First-principles data

formula	system	theory	remark	solution energy (taking up rock-salt MgO and giving off corundum) [eV per Mg]
isolated slab of 7 cation layers cleaved from bulk α-Al₂O₃ (corundum, R3̄c) along the (0001) plane	(hkl) relative to a 4.8 Å × 4.8 Å × 13.0 Å cell, 2 × 2 in-plane supercell, adsorbate-free, 2 Mg on Al sites with 1 V_O per 78 Å² cell, dopants in the first cation layer	one-shot HSE06 on r2SCAN+rVV10 orbitals and geometries	not checked against measurements	1.087